Compound	Symmetry	Method	Result
Li5NAt2	Immm	r2SCAN meta-GGA	elastic constant (C11) 58.4 GPa; elastic constant (C12) 16.0 GPa; elastic constant (C13) 7.0 GPa; elastic constant (C22) 37.0 GPa; elastic constant (C23) 14.0 GPa; elastic constant (C33) 37.7 GPa
Ruddlesden-Popper Ba2SnO4	I4/mmm	r2SCAN meta-GGA	elastic constant (C11) 197 GPa; elastic constant (C12) 56.4 GPa; elastic constant (C13) 71.1 GPa; elastic constant (C33) 198 GPa; elastic constant (C44) 43.6 GPa; elastic constant (C66) 67.5 GPa
BaLa2Se4	Cmcm, #63	r²SCAN+rVV10	elastic constant (C11) 94.2 GPa; elastic constant (C12) 37.2 GPa; elastic constant (C13) 30.9 GPa; elastic constant (C22) 74.0 GPa; elastic constant (C23) 42.5 GPa; elastic constant (C33) 68.7 GPa
oxammite ((NH4)2C2O4·H2O)	-	r²SCAN+rVV10	elastic constant (C44) 12.3 GPa; elastic constant (C55) 11.5 GPa; elastic constant (C66) 16.5 GPa
Cu2La4N	C2/m, #12	r2SCAN meta-GGA	elastic constant (C44) 24.8 GPa; elastic constant (C55) 23.6 GPa; elastic constant (C66) 13.0 GPa; elastic constant (C15) 0.2 GPa; elastic constant (C25) -6.1 GPa; elastic constant (C35) 2.0 GPa
P2SSe3Y6	C2/m, #12	r2SCAN meta-GGA	elastic constant (C46) -10.1 GPa
Ag3Ga2Sr2	Cmcm, #63	r2SCAN meta-GGA	elastic constant (C44) 13.5 GPa; elastic constant (C55) 32.1 GPa; elastic constant (C66) 9.3 GPa
MoO4Y	C2/c, #15	r²SCAN+U	elastic constant (C11) 271 GPa; elastic constant (C12) 89.3 GPa; elastic constant (C13) 135 GPa; elastic constant (C22) 239 GPa; elastic constant (C23) 111 GPa; elastic constant (C33) 304 GPa
Ag2BaSSnTe3	P1, #1	r²SCAN+rVV10	elastic constant (C44) 15.0 GPa; elastic constant (C55) 14.1 GPa; elastic constant (C66) 13.3 GPa; elastic constant (C14) 0.9 GPa; elastic constant (C15) 0.1 GPa; elastic constant (C16) -11.8 GPa
CoIn8Sc2	P4/mmm, #123	r2SCAN meta-GGA	elastic constant (C11) 129 GPa; elastic constant (C12) 44.9 GPa; elastic constant (C13) 48.2 GPa; elastic constant (C33) 125 GPa; elastic constant (C44) 27.7 GPa; elastic constant (C66) 35.2 GPa
Ho7I12Pt	R-3, #148	r²SCAN+rVV10	elastic constant (C11) 48.9 GPa; elastic constant (C12) 14.3 GPa; elastic constant (C13) 14.3 GPa; elastic constant (C33) 44.9 GPa; elastic constant (C44) 16.6 GPa; elastic constant (C14) 3.1 GPa
HO7RbSe2Zn2	P-1, #2	r2SCAN meta-GGA	elastic constant (C11) 39.0 GPa; elastic constant (C12) 14.2 GPa; elastic constant (C13) 17.9 GPa; elastic constant (C22) 37.1 GPa; elastic constant (C23) 18.0 GPa; elastic constant (C33) 47.8 GPa
AlBa3FO4	Pnma, #62	r2SCAN meta-GGA	elastic constant (C44) 44.1 GPa; elastic constant (C55) 38.5 GPa; elastic constant (C66) 37.2 GPa
In3Rh4Y	P4/mmm, #123	r2SCAN meta-GGA	elastic constant (C11) 237 GPa; elastic constant (C12) 92.6 GPa; elastic constant (C13) 134 GPa; elastic constant (C33) 193 GPa; elastic constant (C44) 72.8 GPa; elastic constant (C66) 71.3 GPa
CoSn2	Cmce, #64	r2SCAN meta-GGA	elastic constant (C44) 58.4 GPa; elastic constant (C55) 49.2 GPa; elastic constant (C66) 49.6 GPa
Sc7Sn3	Immm, #71	r2SCAN meta-GGA	elastic constant (C44) 18.0 GPa; elastic constant (C55) 44.3 GPa; elastic constant (C66) 46.8 GPa
Y4RhSeS2	P2/m	r2SCAN meta-GGA	elastic constant (C44) 61.1 GPa; elastic constant (C55) 37.3 GPa; elastic constant (C66) 48.0 GPa; elastic constant (C15) -6.1 GPa; elastic constant (C25) 15.6 GPa; elastic constant (C35) -1.6 GPa
ScPd2Al2	C2/m	r2SCAN meta-GGA	elastic constant (C11) 196 GPa; elastic constant (C12) 78.1 GPa; elastic constant (C13) 80.9 GPa; elastic constant (C22) 226 GPa; elastic constant (C23) 59.5 GPa; elastic constant (C33) 211 GPa
C13H11FO4	P-1, #2	r²SCAN+rVV10	elastic constant (C24) 5.6 GPa; elastic constant (C25) -2.1 GPa; elastic constant (C26) -11.0 GPa; elastic constant (C34) 2.2 GPa; elastic constant (C35) 1.9 GPa; elastic constant (C36) 2.3 GPa
formic acid (CH2O2)	-	r²SCAN+rVV10	elastic constant (C44) 14.1 GPa; elastic constant (C55) 6.0 GPa; elastic constant (C66) 3.7 GPa
CuPtZn	Imm2, #44	r2SCAN meta-GGA	elastic constant (C44) 58.8 GPa; elastic constant (C55) 22.7 GPa; elastic constant (C66) 82.8 GPa
As2K2Si	Ibam, #72	r²SCAN+rVV10	elastic constant (C44) 3.6 GPa; elastic constant (C55) 12.6 GPa; elastic constant (C66) 10.9 GPa
AlGaPtSc	Amm2, #38	r2SCAN meta-GGA	elastic constant (C44) 49.5 GPa; elastic constant (C55) 73.4 GPa; elastic constant (C66) 95.3 GPa
B2O16S4Zn	P2_1/c, #14	r2SCAN meta-GGA	elastic constant (C44) 31.2 GPa; elastic constant (C55) 49.2 GPa; elastic constant (C66) 37.3 GPa; elastic constant (C15) 29.0 GPa; elastic constant (C25) 22.6 GPa; elastic constant (C35) 19.1 GPa
Pt4Rh4Ti	Cm, #8	r2SCAN meta-GGA	elastic constant (C46) 4.4 GPa
Bi2Pd3S2	I2_13, #199	r2SCAN meta-GGA	elastic constant (C11) 99.4 GPa; elastic constant (C12) 58.8 GPa; elastic constant (C44) 12.5 GPa
Sc5Si3	I4/mcm	r2SCAN meta-GGA	elastic constant (C11) 185 GPa; elastic constant (C12) 28.8 GPa; elastic constant (C13) 66.9 GPa; elastic constant (C33) 110 GPa; elastic constant (C44) 58.4 GPa; elastic constant (C66) 51.5 GPa
suredaite (PbS3Sn)	-	r²SCAN+rVV10	elastic constant (C44) 22.0 GPa; elastic constant (C55) 21.8 GPa; elastic constant (C66) 36.8 GPa
Ca2HN	Fd-3m, #227	r2SCAN meta-GGA	elastic constant (C11) 106 GPa; elastic constant (C12) 35.7 GPa; elastic constant (C44) 50.9 GPa
Al11NO15	P1, #1	r2SCAN meta-GGA	elastic constant (C24) -0.8 GPa; elastic constant (C25) -1.4 GPa; elastic constant (C26) 0.1 GPa; elastic constant (C34) 2.4 GPa; elastic constant (C35) 16.4 GPa; elastic constant (C36) -2.6 GPa
C24H32CuN4O6	P-1, #2	r²SCAN+rVV10	elastic constant (C44) 9.4 GPa; elastic constant (C55) 4.6 GPa; elastic constant (C66) 6.8 GPa; elastic constant (C14) 0.5 GPa; elastic constant (C15) -3.9 GPa; elastic constant (C16) -4.5 GPa
AlNi3YZn	P2/m, #10	r2SCAN meta-GGA	elastic constant (C11) 220 GPa; elastic constant (C12) 99.5 GPa; elastic constant (C13) 80.3 GPa; elastic constant (C22) 242 GPa; elastic constant (C23) 90.6 GPa; elastic constant (C33) 211 GPa